DFT results

PPbS₄Tl (Pnma, #62) was studied in r2SCAN+rVV10 (remark: has imaginary modes; without LO-TO splitting), where its top optical phonon equals 558 cm⁻¹.

Ag₂CdS₃SiTe (Cm, #8) was studied in DFT (r2SCAN), where its powder d equals 21.1 pm/V, its largest d with pump and harmonic polarised alike equals 48.0 pm/V and its Miller ratio equals 0.115 pm/V.

Mg3CdS4 (P-43m) was studied in DFT (r2SCAN), where its highest polar longitudinal frequency equals 412 cm-1.

Holes in B₇Mg (Imma, #74) was studied in r2SCAN + SOC, where its Seebeck coefficient at 600 K (doping 1e+18 per cm³) equals 700 μV/K, its Seebeck coefficient at 600 K (doping 1e+19 per cm³) equals 502 μV/K, its Seebeck coefficient at 600 K (doping 1e+20 per cm³) equals 306 μV/K and its Seebeck coefficient at 600 K (doping 1e+21 per cm³) equals 124 μV/K.

Within r2SCAN+U, Mg₂MnO₄Zn (I4̄2m, #121) (at T = 300 K) is found to have a lattice thermal conductivity (a) of 41 W/(m K), a lattice thermal conductivity (b) of 41 W/(m K) and a lattice thermal conductivity (c) of 30 W/(m K).

PSSb (P1, #1) was studied in r2SCAN+rVV10 and r2SCAN (remark: signs depend on the cell's orientation), where its piezoelectric stress coefficient (e11) equals -0.47 C/m², its piezoelectric stress coefficient (e12) equals 0.06 C/m², its piezoelectric stress coefficient (e13) equals -0.03 C/m², its piezoelectric stress coefficient (e14) equals 0.01 C/m², its piezoelectric stress coefficient (e15) equals 0.08 C/m² and its piezoelectric stress coefficient (e16) equals -0.09 C/m².

CdCu₂GeSTe₃ (Cm, #8) was studied in r2SCAN + SOC (remark: The undoped crystal's own electrons and holes change the coefficient by 10 μV/K or more up to 10¹⁸ per cm³ at 300 K, up to 10¹⁹ at 600 K and up to 10²⁰ at 900 K, and the second set's often at heavier doping and lower temperature too. Those values, of which some even have their sign reversed, hang on the gap, and on giving electrons and holes the same relaxation time. r2SCAN usually makes a gap too narrow. HSE06 gives these bands a gap of 0.66 eV), where its undoped Seebeck coefficient with scattering by density of states (300 K) equals -177 μV/K, its undoped Seebeck coefficient with scattering by density of states (600 K) equals -142 μV/K and its undoped Seebeck coefficient with scattering by density of states (900 K) equals -116 μV/K.

Within DFT (r2SCAN), Mg₂P₄SiSn (I4̄, #82) is found to have a nearest neighbours (Si–P) of 2.26 Å, a nearest neighbours (Sn–P) of 2.52 Å and a nearest neighbours (Mg–P) of 2.53 Å.